First-principles data

| crystal | space group | functional | result |
|---|---|---|---|
| rhombohedral LaNiRh<sub>2</sub>Ga<sub>4</sub> | R-3m, rhombohedral | r²SCAN | avg. Bader charge (La) 1.46 e; avg. Bader charge (Ni) -0.15 e; avg. Bader charge (Rh) -0.99 e; avg. Bader charge (Ga) 0.17 e |
| orthorhombic AgAuF<sub>7</sub> | Pnma, orthorhombic | r²SCAN | avg. Bader charge (Ag) 1.37 e; avg. Bader charge (Au) 2.20 e; avg. Bader charge (F) -0.51 e |
| trigonal PaHfMoO<sub>6</sub> | P-31c, trigonal | r2SCAN+U | avg. Bader charge (Pa) 2.93 e; avg. Bader charge (Hf) 2.67 e; avg. Bader charge (Mo) 2.05 e; avg. Bader charge (O) -1.28 e |
| hexagonal Mg<sub>3</sub>PdAu<sub>2</sub>Ga<sub>3</sub> | P-62m, hexagonal | r²SCAN | avg. Bader charge (Mg) 1.61 e; avg. Bader charge (Pd) -1.28 e; avg. Bader charge (Au) -1.76 e; avg. Bader charge (Ga) -0.02 e |
| tetragonal Cr<sub>2</sub>NiRh | P4/mmm, tetragonal | r²SCAN | avg. Bader charge (Cr) 0.70 e; avg. Bader charge (Ni) -0.46 e; avg. Bader charge (Rh) -0.94 e |
| monoclinic Sr<sub>2</sub>CaUAs<sub>4</sub> | P2/m, monoclinic | r2SCAN+rVV10 | avg. Bader charge (Sr) 1.42 e; avg. Bader charge (Ca) 1.42 e; avg. Bader charge (U) 1.73 e; avg. Bader charge (As) -1.50 e |
| Ba2CuAgAs2 | P-6m2, #187 | r2SCAN+rVV10 | avg. Bader charge (Ba) 1.32 e; avg. Bader charge (Cu) -0.06 e; avg. Bader charge (Ag) -0.23 e; avg. Bader charge (As) -1.17 e |
| orthorhombic MnRhZn<sub>4</sub> | Immm, orthorhombic | r²SCAN | avg. Bader charge (Mn) 0.64 e; avg. Bader charge (Rh) -0.75 e; avg. Bader charge (Zn) 0.03 e |
| C18H10Br2N2O4 | P21/c | r2SCAN+rVV10 | avg. Bader charge (C) 0.30 e; avg. Bader charge (H) 0.21 e; avg. Bader charge (O) -1.19 e; avg. Bader charge (N) -1.29 e; avg. Bader charge (Br) -0.04 e |
| MgFe(SeO4)2 | I-4m2 | r2SCAN+U | avg. Bader charge (Mg) 1.81 e; avg. Bader charge (Fe) 1.60 e; avg. Bader charge (Se) 2.98 e; avg. Bader charge (O) -1.17 e |
| orthorhombic NdAgAs<sub>2</sub> | Pnma, orthorhombic | r²SCAN | avg. Bader charge (Nd) 1.65 e; avg. Bader charge (Ag) 0.01 e; avg. Bader charge (As) -0.83 e |
| tetragonal HoCr<sub>4</sub>Al<sub>8</sub> | I4/mmm, tetragonal | r²SCAN | avg. Bader charge (Ho) 1.50 e; avg. Bader charge (Cr) -0.54 e; avg. Bader charge (Al) 0.08 e |